With r2SCAN meta-GGA, we obtain for Pd<sub>13</sub>Te<sub>2</sub> (C2/m, #12) a bulk modulus of 165 GPa.
With r2SCAN meta-GGA, we obtain for BiTiNbO6 (P1) an electronic permittivity by r2SCAN of 5.51.
With r2SCAN meta-GGA, we obtain for calcite-type AlBO3 (R-3c) a shear modulus of 153 GPa and a Young's modulus of 375 GPa.
With r2SCAN meta-GGA, we obtain for MgZr<sub>2</sub>O<sub>5</sub> (Cmcm, #63) a lattice thermal conductivity in r2SCAN at 300 K in the best direction of 10.33 W/(m K).
With r2SCAN meta-GGA, we obtain for LiMnVO4 (Cmcm) a distance of the first peak above the first inflection of 0.5 eV.
With r2SCAN+rVV10, we obtain for GaSiO<sub>3</sub> (I4<sub>1</sub>/a, #88) a net moment of 0.0 μB/atom.
With r2SCAN meta-GGA, we obtain for LiTi<sub>3</sub>O<sub>6</sub>(023) (C2/c, #15) a work function of 3.1 eV.
With r2SCAN meta-GGA, we obtain for CuMg<sub>2</sub>AlSe<sub>4</sub> (I-42m, #121) a lattice thermal conductivity in its best direction at 300 K by the Boltzmann equation in r2SCAN of 5.64 W/(m K) and a rise in the lattice thermal conductivity in r2SCAN at 300 K with one isotope of each element of 1.88 %.
With r2SCAN meta-GGA, we obtain for tetragonal BaO2 (I4/mmm) a density of 5.64 g/cm³, an energy above competing phases of -191 meV/atom and a cohesive energy of 4.64 eV/atom. As measured, BaO2 (I4/mmm) has a density of 5.43 g/cm³ (tetragonal).
Calculations on the (0001) surface of Bi6IrO12 (R-3) with r2SCAN meta-GGA (remark: perhaps lowered by a distortion) yield a surface energy of 0.4 J/m2.
Calculations on Ba<sub>3</sub>Se<sub>2</sub>S(01-13) (P-3m1, #164) with r2SCAN+rVV10 yield a surface energy of 0.6 J/m2.
Calculations on BaSi<sub>6</sub>N<sub>8</sub> (Imm2, #44) (temperature: 300, mass of: Ba, mass: 28.0) with Boltzmann equation in r2SCAN, with Ba's mass set to 28 yield a mean lattice thermal conductivity at 300 K by the Boltzmann equation in r2SCAN, with one element's mass changed of 40.64 W/(m K), a lattice thermal conductivity in its best direction at 300 K by the Boltzmann equation in r2SCAN, with one element's mass changed of 50.55 W/(m K), a lattice thermal conductivity in its worst direction at 300 K by the Boltzmann equation in r2SCAN, with one element's mass changed of 34.68 W/(m K), a ratio of the best direction's lattice thermal conductivity to the worst's at 300 K by the Boltzmann equation in r2SCAN, with one element's mass changed of 1.46, a mean lattice thermal conductivity with one isotope of each element at 300 K by the Boltzmann equation in r2SCAN, with one element's mass changed of 41.17 W/(m K) and a mean width of the phonons, as a share of their frequency, at 300 K by the Boltzmann equation in r2SCAN, with one element's mass changed of 0.42 %.
Calculations on aragonite (calcium carbonate) with r2SCAN meta-GGA yield an energy of formation of -2.4 eV/atom. When it is measured, the formation enthalpy is -1207.8 kJ/mol, or -2.5036 eV/atom (aragonite, 298.15 K).
With r2SCAN meta-GGA, we obtain for Ga<sub>2</sub>AlAsTe<sub>3</sub> (Cm, #8) an electronic permittivity by r2SCAN of 9.68.
Calculations on YCuTe<sub>2</sub> (P3m1, #156) (temperature: 600, bands: hse06, carriers: electrons, doping: 19) with strained cells' levels (r2SCAN, without spin-orbit coupling) yield an electrons' deformation potential of 1.2 eV.
Calculations on BaCuSeF(102) (P4/nmm, #129) with r2SCAN meta-GGA yield a surface energy of 0.4 J/m2.
Calculations on bismuth(III) oxide (P-42<sub>1</sub>c, #114) with r2SCAN+rVV10 yield a calculated band gap of 1.9 eV. As measured, Bi2O3 (P-421c) has a band gap of 2.58 eV (β, indirect).
Calculations on Pd<sub>5</sub>Te<sub>6</sub> (C2/m, #12) with r2SCAN meta-GGA yield a net moment of 0.0 μB/atom.
Calculations on the (102) surface of LiInTe2 (I-42d) with r2SCAN+rVV10 yield a surface energy of 0.5 J/m2.
With r2SCAN meta-GGA, we obtain for NaBiTe<sub>2</sub> (R-3m, #166) an electronic permittivity of 11.98.
With HSE06, of the electrons alone, at long wavelengths, we obtain for Ca<sub>2</sub>La<sub>2</sub>MgTi<sub>3</sub>O<sub>12</sub> (P1, #1) a birefringence of 0.032 and a refractive index of 2.149.
With r2SCAN+rVV10, we obtain for Er2TeSe (R-3m, rhombohedral) a ratio of the second-greatest to the greatest of the three principal plasma energies of 1, a share of sunlight that a flat surface absorbs of 46 %, a transmittance of daylight through a film 10 nm thick of 47 %, a plasmonic quality −ε1/ε2 at 633 nm of 0.36, a reflectance at 633 nm of 55 % and a contrast of the reflectance between polarisations at 633 nm of 13 points.
Calculations on Y<sub>3</sub>ScO<sub>6</sub> (Ia-3, #206) with r2SCAN meta-GGA yield a lattice thermal conductivity along a at 300 K by the Boltzmann equation in r2SCAN of 8.89 W/(m K), a lattice thermal conductivity along b at 300 K by the Boltzmann equation in r2SCAN of 8.89 W/(m K), a lattice thermal conductivity along c at 300 K by the Boltzmann equation in r2SCAN of 8.89 W/(m K), a free path beyond which half of the heat is carried at 300 K by the Boltzmann equation in r2SCAN of 70.8 nm, a mean lattice thermal conductivity with one isotope of each element at 300 K by the Boltzmann equation in r2SCAN of 8.90 W/(m K) and a share of the heat-carrying phonons' scattering that is by four-phonon collisions at 300 K by the Boltzmann equation in r2SCAN of 2.0 %.
With Boltzmann equation in the hybrid HSE06+D3, we obtain for NdBiO<sub>2</sub>Cl<sub>2</sub> (P4/nmm, #129) (temperature: 300) a mean lattice thermal conductivity at 300 K by the Boltzmann equation in HSE06 of 2.79 W/(m K), a lattice thermal conductivity in its worst direction at 300 K by the Boltzmann equation in HSE06 of 1.00 W/(m K), a ratio of the best direction's lattice thermal conductivity to the worst's at 300 K by the Boltzmann equation in HSE06 of 3.70, a mean width of the phonons, as a share of their frequency, in HSE06 at 300 K of 3.3 % and a share of the lattice thermal conductivity that is tunnelling between modes in HSE06 at 300 K of 8.04 %.
With ensemble Monte Carlo (on r2SCAN's valleys corrected by HSE06), we obtain for BaCd<sub>2</sub>O<sub>3</sub> (Imm2, #44) a maximum drift velocity of electrons of 1.95 10⁷ cm/s, a field at which electrons reach 90% of their maximum velocity of 220 kV/cm, an electron mobility along the field by Monte Carlo of 140 cm²/(V s), a mean energy of electrons at 300 kV/cm of 0.598 eV, a mean velocity of electrons over their first 50 nm at 300 kV/cm of 2.08 10⁷ cm/s and a drift velocity of electrons at 300 kV/cm of 1.94 10⁷ cm/s.
With r2SCAN, Reuss's bound at 300 K, we obtain for CaTaN<sub>2</sub> (R-3m, #166) a Reuss bulk modulus at 300 K by r2SCAN of 203.4 GPa.
Calculations on chalcopyrite CdSnP2 (I-42d) with r2SCAN+rVV10 yield a calculated band gap of 0.8 eV. Measurements on it find a band gap of 1.17 eV (chalcopyrite, 298 K, direct).
With r2SCAN meta-GGA, we obtain for the (10-17) surface of LaMg2Ni9 (R-3m) a surface energy of 1.9 J/m2.
With r2SCAN meta-GGA, we obtain for the (211) surface of LaGeH (Pnma) a surface energy of 1.0 J/m2.
Calculations on CsTlMnCl<sub>4</sub> (P4/nmm, #129) with r2SCAN+U+rVV10 yield an energy of formation of -1.7 eV/atom.
With r2SCAN+rVV10, we obtain for Pd<sub>3</sub>Te (I-4, #82) an energy of formation of -0.2 eV/atom.
With r2SCAN+rVV10, from the optical spectrum, we obtain for YNiGe<sub>2</sub> (Cmcm, #63) a plasma energy of the free electrons of 4.62 eV.